[r2SCAN meta-GGA] low-density amorphous structure of InGaZnO₄ at 4.75 grams per cubic centimetre, O atom (bonded to 1 In, 1 Ga and 1 Zn; 3.78 Å from the defect) at an O vacancy (charge +2; the missing O was bonded to 3 In; nearest metals In at 2.2 Å, In at 2.3 Å, In at 2.6 Å, Ga at 3.3 Å and Zn at 3.7 Å) (remark: such values missed their lab check; a learned potential made the glass; includes a lasting rearrangement of the glass): ¹⁷O quadrupolar coupling constant C_Q = 3.84 MHz, EFG asymmetry parameter η = 0.39